Simulation summary

tetragonal titanium tin oxide TiSnO₄ (space group I-4m2, No. 119) by DFT (PBEsol) => calculated band gap 2.4 eV